First-principles data

[r2SCAN+U] Li3Fe4CrO8 (C2/m): electron effective mass for density of states calculations = 3.6 m0, conduction-band effective DOS at 300 K = 1.7e+20 cm⁻³, energy separation to the next conduction band of the same spin = 0.12 eV, absolute energy difference between the majority- and minority-spin conduction band edges = 2.26 eV, effective hole mass = 2.4 m0, hole DOS effective mass = 2.0 m0
[r2SCAN] SnGeO4 (Cmmm): modulus of elasticity in shear = 118 GPa, Young's modulus = 302 GPa, Poisson coefficient = 0.28, density = 6.62 g/cm³, bulk modulus of elasticity = 226 GPa, universal anisotropic index = 1.5
[r2SCAN] Hf3Cu2 (I4/mmm): ε″ (interband, 0.5 eV) = 80, ε″ (interband, 0.75 eV) = 68, ε″ (interband, 1 eV) = 31, ε″ (interband, 1.25 eV) = 14, ε″ (interband, 1.5 eV) = 13, ε″ (interband, 2 eV) = 26
[r2SCAN] Be2(BO3)Br (R-3c): formation energy relative to the convex hull = 0.0 meV per atom, E_coh = 5.88 eV per atom, density = 2.77 g/cm³
[r2SCAN+rVV10] CaAs2I8 (P-1): nearest-neighbour bond length d(As–I) = 2.58 angstrom, nearest-neighbour bond length d(Ca–I) = 3.06 angstrom
[r2SCAN+rVV10 shifted to the HSE06 gap] Ba2CdSbP (P2_1/m): calculated blueshift of the absorption onset from the bandgap = 0.47 eV, E_onset (direct absorption, α = 10/μm) = 1.83 eV, linear absorption coefficient (direct transitions, 589 nm) = 21 per μm, ideal solar cell efficiency η (thickness L = 0.5 μm, direct absorption) = 21.0 %
[r2SCAN+rVV10 shifted to the HSE06 gap] Pb2SnCl6 (P42/mnm): E_onset (direct absorption, α = 1/μm) = 3.49 eV, calculated blueshift of the absorption onset from the bandgap = 0.21 eV, E_onset (direct absorption, α = 10/μm) = 3.79 eV, linear absorption coefficient (direct transitions, 589 nm) = 0.00 per μm, ideal solar cell efficiency η (thickness L = 0.5 μm, direct absorption) = 1.2 %
[r2SCAN] BaMgAg (P-62m): volume = 31 Å³/atom